GaBAs2 (space group P-4m2) was studied in PBEsol, where its calculated electronic band gap equals 0.32 eV.

cubic ruthenium diselenide (pressure: 1.5 GPa) was studied in HSE06@PBE, where its calculated electronic band gap equals 0.96 eV. Experiment gives RuSe2 (Pa-3) at ambient pressure a band gap of 0.9 eV.